First-principles data

## Au2MgSiO4 (C2/m)
MACE-MPA-0+D3(BJ) (machine-learned potential) results
Hill shear modulus: 66.81 GPa
E_VRH: 175.9 GPa
Poisson's ratio (Hill): 0.317
polycrystalline longitudinal sound velocity: 5.152 km/s
transverse acoustic velocity v_T in polycrystalline form: 2.669 km/s
Debye temperature (elastic): 396.5 K

## PtCd₂ (No. 63)
PET-OMAD-S (machine-learned potential) results
Hill shear modulus: 32.76 GPa
E_VRH: 90.16 GPa
Poisson's ratio (Hill): 0.376
polycrystalline longitudinal sound velocity: 3.534 km/s
transverse acoustic velocity v_T in polycrystalline form: 1.574 km/s
Debye temperature (elastic): 203.3 K

## CsK2Nb3O9 (P3m1)
GGA-PBEsol results
Hill shear modulus: 28.10 GPa
E_VRH: 77.40 GPa
maximum phonon frequency at Γ (simulation cell): 846.3 cm⁻¹
Poisson's ratio (Hill): 0.378
polycrystalline longitudinal sound velocity: 5.223 km/s
transverse acoustic velocity v_T in polycrystalline form: 2.317 km/s

## MoPd3Se8 (R-3)
SevenNet-l3i5 (machine-learned potential) results
Hill shear modulus: 15.38 GPa
E_VRH: 43.57 GPa
maximum phonon frequency at Γ (simulation cell): 191.1 cm⁻¹
alloy formation enthalpy from the Pbca parent compounds PdSe₂ and MoSe₂: -14.98 meV per atom
Poisson's ratio (Hill): 0.416
polycrystalline longitudinal sound velocity: 3.879 km/s

## InZrF5 (Imm2)
GGA-PBEsol results
Hill shear modulus: 8.73 GPa
E_VRH: 23.31 GPa
Poisson's ratio (Hill): 0.336
polycrystalline longitudinal sound velocity: 3.244 km/s
transverse acoustic velocity v_T in polycrystalline form: 1.613 km/s

## InGa₃AsN₃ (No. 6)
PET-OMAD-S (machine-learned potential) results
Hill shear modulus: 52.14 GPa
E_VRH: 136.8 GPa
maximum phonon frequency at Γ (simulation cell): 598.7 cm⁻¹
alloy formation enthalpy from the Pm parent compounds InGa₃As₄ and InGa₃N₄: 144.4 meV per atom
Poisson's ratio (Hill): 0.312
empirically estimated Vickers hardness: 7.873 GPa

## BaZn₂GeSi (No. 107)
SevenNet-0 (machine-learned potential) results
Hill shear modulus: 13.83 GPa
E_VRH: 38.09 GPa
elastic tensor component C11: 72.18 GPa
elastic tensor component C12: 35.96 GPa
elastic tensor component C13: 44.98 GPa
elastic tensor component C33: 70.57 GPa

## ScCu₄Ga (No. 216)
HSE12s results
Hill shear modulus: 57.44 GPa
E_VRH: 146.8 GPa
elastic tensor component C11: 171.8 GPa
elastic tensor component C12: 79.01 GPa
elastic tensor component C44: 66.26 GPa
Poisson's ratio (Hill): 0.278

## MgHg₅ZnTe₇ (No. 160)
MACE-MPA-0 (machine-learned potential) results
Hill shear modulus: 14.32 GPa
E_VRH: 37.91 GPa
elastic tensor component C11: 59.09 GPa
elastic tensor component C12: 26.64 GPa
elastic tensor component C13: 21.34 GPa
elastic tensor component C33: 65.56 GPa

## Ba₂AuO₂F (No. 166)
PET-OMAD-S (machine-learned potential) results
Hill shear modulus: 9.55 GPa
E_VRH: 26.78 GPa
elastic tensor component C11: 75.41 GPa
elastic tensor component C12: 54.21 GPa
elastic tensor component C13: 38.59 GPa
elastic tensor component C33: 40.71 GPa

## Ru₇Ir (No. 35)
PET-MAD-S 1.6 (machine-learned potential) results
Hill shear modulus: 155.1 GPa
E_VRH: 389.4 GPa
Poisson's ratio (Hill): 0.256
polycrystalline longitudinal sound velocity: 5.866 km/s
transverse acoustic velocity v_T in polycrystalline form: 3.362 km/s
Debye temperature (elastic): 465.7 K

## YSc₂Ga₂N₅ (No. 166)
PET-OMAD-S (machine-learned potential) results
Hill shear modulus: 77.70 GPa
E_VRH: 205.4 GPa
elastic tensor component C11: 357.2 GPa
elastic tensor component C12: 137.3 GPa
elastic tensor component C13: 93.51 GPa
elastic tensor component C33: 364.3 GPa